DFT results

MACE-MPA-0 (machine-learned potential) gives α-cristobalite SiO2(0 0 1) (5.3 Å slab) a surface energy of 1.90 J/m2. Experiment gives SiO2 (amorphous) a mean surface energy of 0.259 J/m² (296 K, surface enthalpy, dried precipitated silica gel, heat of solution calorimetry).
r2SCAN meta-GGA gives CuSn4AuBi4(1 0 0) (space group C2, monoclinic) (9.9 Å slab) (remark: doubtful: it includes the strain energy of another functional's geometry) a surface energy of 0.30 J/m2.
MACE-MPA-0 (machine-learned potential) predicts that L11 PtCo(11-20) (space group R-3m, rhombohedral) (4.1 Å slab) has a surface energy of 2.09 J/m2.
AM05 gives NbTiN2(10-10) (space group P-3m1, trigonal) (7.6 Å slab) (remark: doubtful: it includes the strain energy of another functional's geometry) a surface energy of 2.12 J/m2.
GGA-PBE gives RhPt(11-20) (space group R-3m, rhombohedral) (8.3 Å slab) a surface energy of 2.10 J/m2.
SCAN predicts that trigonal Mg3Bi2(11-20) (9.4 Å slab) (remark: doubtful: it includes the strain energy of another functional's geometry) has a surface energy of 0.53 J/m2.
GGA-PBE predicts that ordered In0.25Ga0.25Al0.5P(0 1 0) (space group Cm, monoclinic) (4.0 Å slab) has a surface energy of 0.59 J/m2.
GGA-PBE gives the (110) surface of VMn (space group Pm-3m) (8.0 Å film) (remark: doubtful: it includes the strain energy of another functional's geometry) a surface energy of 3.27 J/m2.
optB88-vdW predicts that ordered Ga0.4Al0.6As0.8Sb0.2(11-20) (space group R3m, rhombohedral) (8.2 Å slab) (remark: doubtful: it includes the strain energy of another functional's geometry) has a surface energy of 0.71 J/m2.
GGA-PBE gives PdNiSi2(0 0 1) (space group P21/m, monoclinic) (5.8 Å slab) (remark: doubtful: it includes the strain energy of another functional's geometry) a surface energy of 1.66 J/m2.
GGA-PBEsol predicts that ordered Zr0.5Ti0.5O2(0 0 1) (space group C2/m, monoclinic) (14.5 Å slab) has a surface energy of 0.86 J/m2.
PET-OMat-S (machine-learned potential) predicts that SrAgCoAs2(1 0 0) (space group P4/nmm, tetragonal) (4.4 Å slab) has a surface energy of 0.61 J/m2.
MACE-MPA-0+D3(BJ) (machine-learned potential) predicts that beta-Si3N4(0001) (4.4 Å slab) has a surface energy of 3.02 J/m2. Measurements on Si3N4 (phase not stated) find a mean surface energy of 1.8 J/m² (clean powder).
SCAN predicts that scheelite-type NaO4I(0 0 1) (space group I41/a, tetragonal) (8.8 Å slab) (remark: doubtful: it includes the strain energy of another functional's geometry) has a surface energy of 0.27 J/m2.
WC gives ThCr2Si2-type SrCo2P2(1 0 1) (10.6 Å slab) (remark: doubtful: it includes the strain energy of another functional's geometry) a surface energy of 1.46 J/m2.
PW91 gives C54-TiSi2(0 0 1) (4.2 Å slab) (remark: doubtful: it includes the strain energy of another functional's geometry) a surface energy of 1.76 J/m2.
r2SCAN meta-GGA gives the (11-20) surface of Zr2CSn MAX phase (space group P63/mmc) (5.1 Å film) (remark: doubtful: it includes the strain energy of another functional's geometry) a surface energy of 1.95 J/m2.
GGA-PBEsol gives InGaNAs(11-20) (space group R3m, rhombohedral) (5.4 Å slab) a surface energy of 0.27 J/m2.
optB88-vdW gives the (100) surface of Cd4ZnS2Se3 (space group Imm2) (8.3 Å film) (remark: doubtful: it includes the strain energy of another functional's geometry) a surface energy of 0.47 J/m2.
PET-MAD-S 1.6 (machine-learned potential) predicts that Nb2WMo2(0001) (space group R-3m, rhombohedral) (9.2 Å slab) has a surface energy of 3.24 J/m2.
GGA-PBEsol gives CoPt2Ni2(0 1 0) (space group Imm2, orthorhombic) (7.2 Å slab) a surface energy of 2.42 J/m2.
GGA-PBEsol gives InGaAlN3(0 0 1) (space group P21, monoclinic) (9.8 Å slab) a surface energy of 2.02 J/m2.
GGA-PBEsol gives ordered Sr0.5Ca0.5TiO3(1 0 0) (space group I-42m, tetragonal) (10.8 Å slab) a surface energy of 1.01 J/m2.
GGA-PBE gives CuInTe2(0 1 0) (space group C2/m, monoclinic) (4.1 Å slab) a surface energy of 0.07 J/m2.
MACE-MPA-0+D3(BJ) (machine-learned potential) gives the (11-20) surface of AsP (space group R3m) (21.8 Å film) a surface energy of 0.77 J/m2.
GGA-PBE gives NaCaLaI6(11-20) (space group P312, trigonal) (4.0 Å slab) a surface energy of 0.16 J/m2.
PET-OMat-S (machine-learned potential) predicts that the (11-20) surface of GaAlPSb (space group P3m1) (6.1 Å film) has a surface energy of 0.45 J/m2.
GGA-PBEsol predicts that hexagonal Pt2Si(10-10) (22.5 Å slab) (remark: doubtful: the cells may differ in a second way, such as a distortion that only some of them made, so their differences needn't come from the stated change) has a surface energy of 1.74 J/m2.
GGA-PBE predicts that CdAl5(0 0 1) (space group P2/m, monoclinic) (21.6 Å slab) has a surface energy of 0.81 J/m2.
PBE+D3 predicts that Ag(1 1 1) (9.4 Å slab) (remark: doubtful: it includes the strain energy of another functional's geometry) has a surface energy of 1.35 J/m2. Experiment gives Ag (Fm-3m) a mean surface energy of 1.13 J/m² (solid-vapor).
PET-OMAD-S+D3(BJ) (machine-learned potential) gives the (11-20) surface of Cd2SSe (space group R3m) (6.3 Å film) a surface energy of 0.62 J/m2.
DFT-LDA gives ordered Sn0.5Si0.5O2(1 0 0) (space group I-4, tetragonal) (7.9 Å slab) a surface energy of 0.56 J/m2.